Simulation summary

crystal	symmetry	system	method	remark	result
cubic Mo	Im-3m, no. 229	W dissolved	optB86b-vdW on r2SCAN geometries	the same calculation in r2SCAN missed its lab check on differences between solutes	equilibrium vacancy-mechanism diffusion activation energy Q, measured from its lowest-energy site 4.32 eV
α-cristobalite SiO2(101) with a single-silanol density of 4.9 nm⁻²	-	band of the O-H stretch of hydrogen-bonded OH bonded to Si (the higher in wavenumber of 2 such; one mode per cell) at the reacting site after the step O-H* + SiMe2(NMe2)2 → O-SiMe(NMe2)2* + CH4, 1.6 nm² per periodic cell	rev-vdW-DF2	the product may have lower forms	average length of the stretching bonds 0.987 Å
second transition state in the aqueous cleavage of the Si-Si bond of Si(OH)3-SiH3 (a cluster model of silicon) by HF with H3O⁺	-	3 further explicit waters, etchant at 1 mol/L, its parts already together, associative path; at this point: Si-Si breaks and 2 H transfers	ωB97M-V/SMD//B3LYP-D4	-	Wiberg index of the scissile Si–Si bond to the leaving group 0.15; IAO net charge q(Si) of the central atom 1.96 e; net atomic charge of the leaving Si from IAO population analysis -0.29 e
AlAs	-	carbon substituting for aluminum (C_Al), charge state -1	HSE06	from a small supercell, whose images affect the defect strongly	C–As distance to the 4 nearest As neighbors 2.21 Å
clean tungsten (110) surface	-	MoCl5 adsorbed on a full inhibitor layer of C6H6 (bound by C6H6 → C6H5* + ½ H2; 2.7 per nm²), in-plane cell area 1.48 nm²	r2SCAN+rVV10	it binds more strongly between the inhibitors; the adsorbed precursor is ionized, so this holds only at about one per cell	shortest chlorine–hydrogen distance, from the molecule to an inhibitor 2.58 Å; vertical position of the precursor's Mo atom relative to the topmost non-hydrogen atom of the unperturbed layer, positive above 3.0 Å; Q_Bader(adsorbate) -0.83 e
single-layer MoS2 with 2.9 adsorbed Cl atoms per nm²	-	reaction HCl(g) → Cl(surface) + 1/2 H2(g), 1.40 nm² slab cell	RPBE//r2SCAN+rVV10	not checked against measurements; a rebuilt layer, which a real surface needn't reach; this coverage is unstable against its neighbours, or a lower structure was missed	mean differential reaction energy over the range from zero to this coverage 1.67 eV
[Si(C4H4O6)(OH)3]⁻ dissolved in water	-	trigonal bipyramidal, singlet, ligand bound by 1 alcohol O and 1 carboxyl O, protonated at alcohol O and carboxyl O; ligand, in any protonation state: L-tartrate	ωB97M-V/SMD//B3LYP-D4 with no outer waters	-	Wiberg bond order from Si to the ligand's alcohol O 0.63; Wiberg bond index (WBI) for Si–O(carboxyl) 0.39; lowest Si–OH Wiberg bond index 0.63; greatest Wiberg bond index from Si to a hydroxido ligand 0.70
*O3 → *O2 + *O over Rh(111)	-	-	optB88-vdW//rev-vdW-DF2	the same calculation in rev-vdW-DF2 missed its lab check; it probably has a faster way to split; no saddle, as the path falls straight to the products; a reactant or product has no intact minimum	barrier along the proposed path, relative to the gas-phase reactant -2.83 eV
gas-phase DEA channel YBr2(NH2) + e⁻ → YBr2⁻ + NH2	-	-	PBE0-D3(BJ)//ωB97X-D3(BJ)	not checked against measurements	minimum energy thermochemically required for the reaction at 0 K 2.77 eV
CH3O adsorbed on Ru(0001) precovered with 11.8 O per nm²	-	1.02 nm² cell	r2SCAN+rVV10//rev-vdW-DF2	the same calculation in rev-vdW-DF2 missed its lab check on clean surfaces	energy of formation from CH4(g), H2O(g) and H2(g) 0.91 eV; change in adsorbate binding energy from the clean surface (positive = weakened, negative = strengthened) 0.59 eV
gas-phase reaction GeH3(NMe2) → GeH3 + NMe2	-	-	ωB97M(2)//PBE0-D3(BJ)	not checked against measurements	enthalpy of bond dissociation at 298 K 304.7 kJ/mol
AlN	-	phosphorus substituting for nitrogen (P_N), charge +1, spin 1/2, about C3v symmetry, nucleus: Al with 3 N at 1.85 Å and 1 P at 2.42 Å, 2.42 Å from the atom with the most spin	PBEsol on HSE06 geometries	-	quadrupole coupling constant CQ(²⁷Al) 18.2 MHz; spin-up minus spin-down electron count in the atom's Voronoi cell 0.065 electrons
bare α-Al2O3(0001)	-	surface Al atom (bonded to 3 O, and to F of the adsorbate; 0.4 Å above the adsorbate-free surface's top heavy atom; one of 2 alike) beside reacted NF3 (split into NO (with O from the slab, with no bond to the surface) and 3 × F (on Al)), coverage 0.73 per nm²	PBEsol ΔSCF on r2SCAN+rVV10 geometries	its lab check passed, but had no case like this; its calibration, in a metal, may not carry over; other products may be lower	Al 2p3/2 core ionization energy (relative to the vacuum level of the surface with no adsorbate, calibrated using one experimental peak) 78.07 eV
Si(100)-(2×1), with one Cl on each dimer atom	-	one impact of a neutral 15 eV Ar atom, incident along the normal, aimed at a point 0.1 Å from the middle of the widest gap between the top atoms, on a line that passes 1.90 Å from Si 1.2 Å below the top and 0.15 Å from Si 2.5 Å below the top, slab at 0 K	r2SCAN+rVV10 on r2SCAN geometries	not checked against measurements; one trajectory, not a mean	residual energy change ΔE (relaxed slab and departed species at rest minus unperturbed slab and free projectile) 5.20 eV
Cl interstitial in an amorphous In-Ga mixed oxide (In:Ga = 1:1 by moles of metal)	-	at a site where it rests at charge -1 as a chloride ion, with Cl bonded to In at 2.63 Å, In at 2.67 Å, Ga at 2.70 Å, Fermi level at the conduction band minimum, against ½Cl2	HSE06 (relaxed in HSE06)	a learned potential made the glass; not checked against measurements; one site in one model	defect formation energy E^f[X^q] for q = -1 -0.82 eV
dissociation of HN(CH3)2* into N(CH3)2* and H* on Si-terminated hexagonal MoSi2(10-11)	-	-	r2SCAN+rVV10//rev-vdW-DF2	not checked against measurements	energy of reaction with all species adsorbed separately -0.35 eV
gaseous ScCl2(OMe)	-	name: dichloro(methoxo)scandium	PBE0-D3(BJ)//ωB97X-D3(BJ)	not checked against measurements	ionisation energy (vertical) 10.37 eV; IE_ad 9.91 eV; electron affinity (vertical) 1.02 eV; adiabatic electron affinity 1.23 eV; anion vertical electron detachment energy (VEDE) 1.48 eV
monoclinic InGaZnO4	P2/m, no. 10	zinc-on-gallium antisite defect (Zn_Ga), Ga and Zn ordered in rows, charge +1, spin 1, about Cs symmetry, nucleus: In with 6 O at 2.15 to 2.23 Å, 4.66 Å from the atom with the most spin	DD-PBE0 on HSE06 geometries	the isotropic part lacks core polarization	Fermi contact hyperfine parameter a of ¹¹⁵In -20.3 MHz; ¹¹⁵In dipolar hyperfine coupling T (A∥ = A_iso + 2T) 0.28 MHz
gas-phase reaction Nb(NtBu)Me3 → Nb(NtBu)Me2 + Me	-	-	CCSD(T)//PBE0-D3(BJ)	not checked against measurements	enthalpy of bond dissociation at 298 K 304.8 kJ/mol
amorphous indium gallium zinc oxide with an atomic ratio of In:Ga:Zn = 3:2:1	-	Ga atom (bonded to 4 O; 3.83 Å from the defect) at an O vacancy holding two H (charge 0; as two H on metals; the missing O was bonded to 2 In and 1 Zn; nearest metals In at 2.0 Å, Zn at 2.3 Å, In at 2.4 Å, Ga at 2.8 Å and Ga at 3.4 Å)	r2SCAN	not checked against measurements; a learned potential made the glass; with the core hole its sign may differ	Ga 1s binding energy shift without final-state effects, relative to the Ga average in the defect-free film 0.04 eV; ΔEB(Ga 1s, initial state) with respect to the same site in the defect-free cell 0.07 eV
gas-phase dissociation AlEtCl2⁻ → AlEtCl + Cl⁻	-	-	ωB97M-V//ωB97X-D3(BJ)	not checked against measurements	E_diss at 0 K 2.31 eV
the gas-phase dissociative ionization e⁻ + Ru(allyl)I(CO)2 → Ru(allyl)I(CO)⁺ + CO + 2 e⁻	-	-	PBE0-D3(BJ)//ωB97X-D3(BJ)	not checked against measurements	minimum energy thermochemically required for the reaction at 0 K 9.36 eV
rock salt-type AlN:Sc (50% of cations)	-	zero external stress, random alloy modelled by one Al24Sc24N48 SQS	r2SCAN	the same calculation in r2SCAN+rVV10 missed its lab check	energy relative to the wurtzite phase 56.6 meV per formula unit
ZnO	-	beryllium substituting for zinc (Be_Zn), uncharged	HSE06	-	d(Be–O) to the closest O atom 1.70 Å; Be–O stretching force constant for the nearest O atom 2.5 eV/Å²; Be–O distance (2nd to 4th nearest O atoms) 1.73 Å; Be–O stretching force constant for the 2nd to 4th nearest O atoms 1.3 eV/Å²